Calculated properties

Au (space group Fm-3m), Pb substituting for Au at the (111) coherent twin boundary by r2SCAN (VASP) (remark: this method missed its lab check) => Δγ per 1% of sites (dilute random solution estimate) -1.2 mJ/m²
amorphous In-Ga-Zn-O (In:Ga:Zn = 5:1:6), In atom (bonded to 6 O; 2.55 Å from the defect) at interstitial H (charge +1; as a hydroxyl; nearest metals Zn at 2.4 Å, In at 2.5 Å, In at 2.6 Å, In at 2.7 Å and In at 3.0 Å) by HSE06 on r2SCAN geometries (remark: such values missed their lab check, which had only other elements; a learned potential made the glass; the structure isn't a minimum in HSE06; the sign means little, as η is near 1) => ¹¹⁵In quadrupolar coupling constant C_Q -122 MHz
the reactant complex of the gas-phase ligand exchange SnH3Cl + BH3 → SnH4 + BH2Cl, singlet by ωB97X-D3(BJ) => relative entropy at 298 K and 1 bar (vs. separated reactants) -125.4 J/(mol K), length of the extra tin-boron bond connecting the two reaction partners 2.40 Å, MBO(Sn–B) for the additional bond between reactants 1 and 2 0.36, length of the extra hydrogen-boron bond connecting the two reaction partners 1.24 Å, MBO(H–B) for the additional bond between reactants 1 and 2 0.72, q<sub>Hirshfeld</sub> (first reactant fragment) 0.20 e
cubic Y2O3 (space group Ia-3), interstitial H next to interstitial H, charge -1, spin 1/2, about C3 symmetry, nucleus: O with 4 Y at 2.26 to 2.35 Å and 1 H at 2.40 Å, 2.4 Å from the atom with the most spin, mean of 3 alike by r2SCAN on HSE06 geometries (remark: this charge is never the stable one; in a test radical the isotropic part was over 25% off the all-electron value) => isotropic part of the ¹⁷O hyperfine tensor -24.4 MHz, anisotropic ¹⁷O hyperfine coupling constant b (A∥ = a + 2b) -14.0 MHz
hydroxylated α-cristobalite SiO<sub>2</sub>(101) (single silanols, 4.9 OH/nm²), Ti atom (in C9H21O3Ti; bonded to 3 O, and to O of the surface) of the adsorbed product of the step O-SiMe3* + Ti(OiPr)4 → O-Ti(OiPr)3* + SiMe3(OiPr) (earlier: SiMe3(NMe2) binds at O-H and loses NMe2 as HNMe2), coverage 0.61 × 10¹⁴ cm⁻² by r2SCAN ΔSCF on r2SCAN+rVV10 geometries (remark: its lab check passed, but had no case like this; its calibration, in a metal, may not carry over; the product may have lower forms; less sure for a transition metal in a compound) => Ti 2p3/2 core-level binding energy (CLBE, from the surface's pre-adsorption vacuum level, aligned to one measured peak) 463.21 eV
unfunctionalized (0001) face of hexagonal La<sub>2</sub>O<sub>3</sub>, I atom (bonded to 3 La of the surface) of reacted SiH2I2 (split into H2ISi (on La and O) and I (on La)), coverage 0.83 × 10¹⁴ cm⁻² by r2SCAN on r2SCAN+rVV10 geometries (remark: other products may be lower) => Q<sub>Bader</sub> of I (ground state) -0.73 e
AlN, nearest-neighbor Zr<sub>Al</sub>–O<sub>N</sub> pair, q = -2, point group C1 by RPBE at r2SCAN's lattice => average distance between the defect O atom and 2 neighboring Al atoms 1.835 Å
Si(100)-(2×1) with Br-saturated dimers (1 Br on each dimer Si), one impact of a neutral 75 eV Ar atom, normal incidence, aimed 0.1 Å from the highest Si atom, on a line passing 0.77 Å from an Br 2.1 Å above the top and 0.10 Å from an Si at the top, slab at 0 K, depths below the host's highest atom, negative above it by r2SCAN molecular dynamics (remark: the total energy wasn't well conserved; one trajectory, not a mean) => lattice kinetic energy of the slab at time 0.7 fs 0.00 eV, lattice kinetic energy of the slab at time 4.1 fs 0.00 eV, lattice kinetic energy of the slab at time 7.5 fs 0.00 eV, lattice kinetic energy of the slab at time 11 fs 0.05 eV, lattice kinetic energy of the slab at time 14.7 fs 1.46 eV, lattice kinetic energy of the slab at time 17.4 fs 10.76 eV
wurtzite BeO (space group P6<sub>3</sub>mc), nearest-neighbor H<sub>i</sub>–V<sub>Be</sub> pair, charge -1, Cs symmetry, local vibrational mode: the 3rd highest of 3, a bend or wag of H across its bond to O by RPBE at r2SCAN's lattice (remark: its lab check passed, but had no case like this; may lie within the host's longitudinal optical band) => ν<sub>harm</sub> 1087 1/cm
t-Hf<sub>0.5</sub>Zr<sub>0.5</sub>O<sub>2</sub> (101) slab in vacuum (P42/nmc, 3 cation layers), Miller indices referred to a 3.6 × 3.6 × 5.2 Å cell, alternating Hf and Zr planes, 4 O each replaced by 2 F per surface per 45 Å² cell by r2SCAN+rVV10 (remark: not checked against measurements; it may have no barrier to the lower form; only metastable) => mean bond length of F bound to 1 cation (at the face with the higher vacuum level) 1.88 Å, mean Bader charge of F bound to 1 cation (at the face with the higher vacuum level) -0.63 e, mean bond distance from F to its 3 nearest-neighbor cations at the surface where the vacuum level is higher 2.19 Å, mean Bader charge on F atoms coordinated to 3 cations on the higher-vacuum-level face -0.77 e, mean bond distance from O to its 4 nearest-neighbor cations at the surface where the vacuum level is higher 2.23 Å, mean Bader charge on O atoms coordinated to 4 cations on the higher-vacuum-level face -1.34 e
breaking of the Ga-N bond in a cluster model of GaN, Ga(OH)<sub>2</sub>(H<sub>2</sub>O)-NHGa(OH)<sub>2</sub>(H<sub>2</sub>O), on reaction with H<sub>2</sub>SO<sub>4</sub> in the aqueous phase, via initial addition of the incoming ligand to the metal, 1 M etchant as a preformed complex, 3 added explicit waters by r2SCAN-D4/SMD//B3LYP-D4 (remark: this method missed its lab check; the change with temperature is unreliable; the metal has fewer neighbors than in many solids, so may react far more easily than its film; the metal may hold too few waters; ωB97M-V's barriers on metals are below measured ones; forms with a further bridge, which can be much lower, were left out) => common logarithm of the transition-state theory (TST) rate per bond per second with 1 molar pre-associated etchant at 80 °C 0.9, common logarithm of the transition-state theory (TST) rate per bond per second with 1 molar pre-associated etchant at 160 °C 3.3
alpha-Al2O3 (space group R-3c), Hf on Al's site next to Si on Al's site, charge -1, spin 1/2, about C3 symmetry, nucleus: O with 3 Al at 1.85 to 1.95 Å and 1 Si at 1.87 Å, 1.87 Å from the atom with the most spin, mean of 3 alike by r2SCAN on HSE06 geometries (remark: this charge is never the stable one; in a test radical the isotropic part was over 25% off the all-electron value) => isotropic part of the ¹⁷O hyperfine tensor -97.9 MHz, anisotropic ¹⁷O hyperfine coupling constant b (A∥ = a + 2b) -12.7 MHz
amorphous Ga-Zn oxide (Ga:Zn = 1:2), O atom (bonded to 1 Ga and 3 Zn; 2.60 Å from the defect) at interstitial H (charge -1; as H on metal; nearest metals Zn at 1.6 Å, Zn at 1.7 Å, Zn at 2.0 Å, Zn at 2.7 Å and Zn at 3.4 Å) by r²SCAN (remark: not checked against measurements; a learned potential made the glass; usually not the lowest form at this charge; without the cell's charged background, about 0.2 eV higher per unit of positive charge; with the core hole its sign may differ) => initial-state chemical shift of the O 1s binding energy from its mean in the defect-free film 0.14 eV, O 1s binding energy shift in the initial-state approximation, relative to the same atom without the defect -0.55 eV
the reaction Zr(CH3CH(CH2)CH3)I3* → ZrI3* + CH3CH(CH2)CH3* on Al-terminated D023-ZrAl3(110) by RPBE//rev-vdW-DF2 (remark: this method puts whole depositions too far uphill) => reaction energy relative to isolated adsorbed species, without coadsorbate interactions -0.25 eV
monoclinic ZrO2(010) between TiN(001) electrodes with 5.5 more O per nm², O atom (bonded to 2 Zr at 1.98 to 2.39 Å and 1 Ti at 1.99 Å; 2.7 Å from the defect's centre; 2.1 Å into the monoclinic ZrO2(010) from the electrode's outer plane) at Cl on N's site (in the electrode's outer plane) in a stack by r2SCAN ΔSCF (remark: atoms' shifts narrowly missed their lab check; one small model of the interface; the shift's zero is unsure by a few tenths of an eV) => O 1s CLS vs. the average BE 3–5.5 Å from the metal in defect-free m-ZrO<sub>2</sub>(010) -0.77 eV
monoclinic ZrO2 (space group P21/c), Cl on O's site next to a vacancy of Zr, charge -1, on the O site with 3 Zr at 2.05 to 2.16 Å by r²SCAN (remark: such values missed their lab check, which had only other elements) => initial-state Zr 3d core-level shift ΔE<sub>B</sub> with respect to the perfect crystal for the atom at 2.7 Å from the defect centre -0.23 eV, initial-state Zr 3d core-level shift ΔE<sub>B</sub> with respect to the perfect crystal for the atom at 3.2 Å from the defect centre 0.13 eV, initial-state Zr 3d core-level shift ΔE<sub>B</sub> with respect to the perfect crystal for the atom at 4.0 Å from the defect centre -0.51 eV
IM3 for H₂O attack on the Si-O bond of Si(OSiH<sub>3</sub>)(OH)<sub>2</sub>-OSiH<sub>3</sub> (SiO<sub>2</sub> cluster model) in aqueous solution, 4 further explicit waters, in pure water, associative path; at this point: adduct by B3LYP-D4/C-PCM => Si–O distance to the leaving group 2.043 Å
clean (111) surface of Al, reaction Ta(NMe2)5 → Ta(NMe2)4* + NMe2* (dissociative adsorption), A = 1.10 nm² per surface cell by RPBE//r2SCAN+rVV10 (remark: not checked against measurements; a structure isn't fully relaxed) => reaction energy ΔE, separated reactants → product 0.60 eV
the first transition state in the aqueous cleavage of the Si-O bond of Si(OSiH3)2(OCH3)-OSiH3 (a cluster model of SiO2) by H3PO4, 3 further explicit waters, etchant at 1 mol/L, associative path; at this point: Si-O forms by B3LYP-D4/C-PCM => Si–O distance to the leaving group 1.655 Å, magnitude of the imaginary wavenumber 95 1/cm, Si···O distance for the bond being formed 2.193 Å, ∠(incoming group···central atom–leaving group) 83 degrees
W<sub>5</sub>Si<sub>3</sub> (space group I4/mcm), O at a vacancy of W near W on Si's site, replacing one 8h Si atom by RPBE (remark: not checked against measurements; may not be converged with the cell's size) => formation energy relative to that of off-center O on Si's site, at the 8h Si site -0.53 eV
amorphous In-Ga-Zn oxide (In:Ga:Zn = 4:1:1), O atom (bonded to 2 In and 2 Zn; 3.13 Å from the defect) at interstitial H (charge -1; as a hydroxyl; nearest metals In at 2.6 Å, In at 2.7 Å, In at 2.8 Å, Zn at 3.2 Å and In at 3.2 Å) by HSE06 on r2SCAN geometries (remark: such values missed their lab check; a learned potential made the glass; it may ionize in a larger cell; metals trap two of the electrons, and in HSE06 such forms are almost never as stable as charge +1) => ¹⁷O NMR quadrupolar coupling parameter C_Q -2.54 MHz
ZrO<sub>2</sub>:(Y,Cl) in the polar Pca2₁ phase, 3.12% cation-site Y and 1.56% anion-site Cl, fully relaxed, one Zr<sub>31</sub>YO<sub>63</sub>Cl special quasirandom structure (SQS), single-domain, x_1 along the long axis and x_3 along P, with P referenced to fluorite by GGA-PBEsol (remark: not checked against measurements) => piezoelectric strain coefficient d<sub>33</sub> -2.8 pm/V, piezoelectric strain coefficient d<sub>31</sub> -2.5 pm/V, piezoelectric strain coefficient d<sub>32</sub> -3.1 pm/V, piezoelectric strain coefficient d<sub>15</sub> -3.4 pm/V, piezoelectric strain coefficient d<sub>24</sub> 9.2 pm/V, d33,f piezo coefficient of a clamped thin film (c-axis direction) -4.61 pm/V
CH3C(O)CC(CH3)O adsorbed on Al/Rh-terminated RhAl(110) precovered with 5.9 O per nm², 1.01 nm² cell by rev-vdW-DF2 (remark: the surface itself rearranges) => net adsorbate charge (Bader partitioning of the electron density) -1.22 e, Δφ on adsorption -1.07 eV, largest harmonic frequency of the adsorbed species 3090 1/cm
a regular Al atom (as a self-trapping site) near the interface of amorphous Al2O3 on amorphous InGa3Zn2O8, 1.9 Å into the amorphous Al2O3 from interface 2, at a site bonded to 4 O by r²SCAN (remark: one site in one model; shallow levels aren't counted) => most stable charge state over the full E<sub>F</sub> range of the a-InGa<sub>3</sub>Zn<sub>2</sub>O<sub>8</sub> bandgap 0.00 e